According to HSE06 hybrid DFT, hexagonal ordered Cs₀.₅Rb₀.₅YSe₂ [P-6m2] has an E_f of -1.97 eV/atom.